Calculated properties

| Compound | Space group | Case | Functional | Configurational energy relative to the ordered R3 structure containing 46% unlike pairs [meV per atom] |
|---|---|---|---|---|
| Mg$_{2}$HfGeO$_{6}$ | R3 | R3 chemical order, 100% hetero-pairs | RPA@r2SCAN | 1.659 |